formula	space group	functional	nearest neighbours (Sc–Sn) [Å]	nearest neighbours (Sn–Sn) [Å]	nearest neighbours (La–Sn) [Å]
LaScSn6	P4/mmm	r2SCAN	3.21	3.21	3.36